DFT results

gaseous TiO, name: titanium monoxide
functional: ωB97X-D3(BJ)
Ti-O distance: 1.599 Å

transition state in the aqueous cleavage of the Ti-O bond of TiF3-OTi(OH)3 (a cluster model of TiO2) by OH⁻, 3 further explicit waters, etchant at 1 mol/L, hydrolysis; at this point: Ti-O breaks
functional: B3LYP-D4/C-PCM
Ti-O distance (bond to the leaving group): 3.182 Å
magnitude of the imaginary frequency: 73 cm-1

the second transition state in the aqueous cleavage of the Ti-O bond of Ti(OH)3-OTi(OH)3 (a cluster model of TiO2) by H2PO4⁻, 3 further explicit waters, etchant at 1 mol/L, a path on which the metal first binds the new group; at this point: Ti-O forms
functional: B3LYP-D4/C-PCM
Ti-O distance (bond to the leaving group): 1.834 Å
magnitude of the imaginary frequency: 75 cm-1
Ti-O distance (forming bond): 3.009 Å
angle between the forming bond and the bond to the leaving group: 90 degrees

CuAl2 (I4/mcm), Ti_Al-O_i pair, θ-phase supercell with 96 lattice sites
functional: DFT-r2SCAN
Ti-O distance (in the most stable configuration found): 3.68 Å